formula, system, theory, remark, bond length W-H [Å], shortest bond length W-W [Å], longest bond length W-W [Å]
bare W(110), "surface W atom (bonded to H and 10 W; level with the adsorbate-free surface's top heavy atom; one of 2 alike) beside the adsorbed product of the step Et* → CH2=CH2* + H* (earlier: Et is adsorbed alone), coverage 0.88 per nm²", r2SCAN+rVV10, the product may have lower forms, 1.91, 2.68, 3.16